Crystal  Space group  Case  Theory  Conduction band minimum below the vacuum level [eV]
orthorhombic BaHfSe₃  Cmcm  (001) face, 7.8 Å film  BEEF-vdW  3.50